formula	system	functional	remark	log10(reaction probability per collision from the gas) at 300 °C, site blocking by the layer ignored
reaction Ru(MeCp)2* → Ru(MeCp)* + (MeCp)* on Ru(0001) precovered with 7.5 CO per nm²	cell cross-section 1.59 nm^2	harmonic transition-state theory on RPBE//rev-vdW-DF2	any barrier to entering the layer is left out; may be too fast, as any rise to the separated fragments isn't counted	-31.9